r²SCAN with spin-orbit coupling gives CoSbS [Pbca] a signed inversion gap at the r2SCAN level (positive if normal, negative if inverted) of 0.92 eV.